First-principles data

r²SCAN predicts that Hf3Rh2Bi2 in I4/mmm, no. 139 has a shear elastic modulus of 16 GPa and a Young's modulus of elasticity of 44 GPa.
r²SCAN+rVV10 predicts that a neutral Zn monovacancy in defect chalcopyrite zinc aluminum selenide (at the Zn-rich extreme) has an E_f of 3.79 eV.